{"compound": "calcium orthogermanate", "space_group": "P6₃mc", "method": "DFT (PBE)", "average electron effective mass [m_e]": 0.43}
{"compound": "Sc₃Ga₂AlN₆", "space_group": "Cm", "method": "DFT (PBEsol)", "average electron effective mass [m_e]": 0.32}
{"compound": "Sr₂TiSnO₆", "space_group": "I4/m", "system": "on the lattice of Sr2ZrSnO6", "method": "LDA+U", "average electron effective mass [m_e]": 0.50}
{"compound": "GeSiN₂O", "space_group": "Cm", "system": "+1.5% uniaxial strain along [010]", "method": "DFT (PBE)", "average electron effective mass [m_e]": 0.45}